First-principles data

r2SCAN meta-GGA predicts that KNaZnP2O7 (P21/c) has a mean atoms-in-molecules (AIM) basin volume for K of 21.5 Å³, a mean atoms-in-molecules (AIM) basin volume for Na of 8.3 Å³, a mean atoms-in-molecules (AIM) basin volume for Zn of 10.8 Å³, a mean atoms-in-molecules (AIM) basin volume for P of 2.9 Å³ and a mean atoms-in-molecules (AIM) basin volume for O of 17.5 Å³.
r2SCAN meta-GGA predicts that cubic Mg6Ni7Al16 (Fm-3m, No. 225) has a mean atoms-in-molecules (AIM) basin volume for Mg of 6.8 Å³, a mean atoms-in-molecules (AIM) basin volume for Ni of 29.1 Å³ and a mean atoms-in-molecules (AIM) basin volume for Al of 11.5 Å³.